Calculated properties

Task: estimate the r2SCAN meta-GGA result for BAs (F-43m) with Te replacing 1.56% of the As atoms (5.7×10²⁰ cm⁻³) (periodic dopant array, charge state q = 0, cell fixed to the undoped r2SCAN lattice, local symmetry -43m) (remark: not checked against measurements).
Answer: interatomic distance from Te averaged over its first nearest neighbors (1NN) 2.220 Å, deviation of the tellurium position from the ideal site 0.00 Å and avg. NN bond length of the replaced host atom (undoped) 2.072 Å